At the r2SCAN+rVV10 level, the band of the O-H stretch of hydrogen-bonded OH bonded to Hf and Si (one mode per cell) at the reacting site before the step O-HfCl3* + Me2NNH2 → O-HfCl2(NHNMe2)* + HCl (earlier: HfCl4 binds at O-H and loses Cl as HCl) on α-cristobalite SiO2(101) with 4.9 single silanols per nm² (1.6 nm² cell) (remark: such values missed their lab check in r2SCAN+rVV10) shows a ν̃_harm of 3537 cm^-1 and an ω_harm (D in place of H) of 2576 cm^-1.
According to rev-vdW-DF2, the band of the Hf-O stretch of O bonded to Hf and Mo (mixed with the skeletal bend at Mo bonded to four F and three O; symmetric Mo-F stretch of F bonded to Hf and Mo; one mode per cell) at the reacting site after the step O-MoF5* + H2O → O-MoF4(OH)* + HF (earlier: MoF6 binds at O-H and loses F as HF) on hydroxylated m-HfO2(-111) with 2.3 terminal and 2.3 bridging OH groups per nm² (A_cell = 1.3 nm²) (remark: such values missed their lab check in r2SCAN+rVV10; other bonds also changed, which the equation doesn't show; the product may have lower forms; less sure, as it couples to atoms that were held) has a ν̃_harm of 383 cm^-1.
According to PBEsol, the band of the antisymmetric N-C stretch of CH2 bonded to C and N (mixed with the rock of CH3 bonded to C; one mode per cell) at the reacting site before the step O-SiH2(NEt2)* + H2O → O-SiH2(OH)* + HNEt2 (earlier: SiH2(NEt2)2 binds at O-H and loses NEt2 as HNEt2) on a-InGaZnO4 surface at a coverage of 6.9 OH/nm² (A_cell = 1.2 nm²) (remark: such values missed their lab check in r2SCAN+rVV10; one small patch, and a learned potential made the glass) has a ν̃_harm of 1165 cm^-1.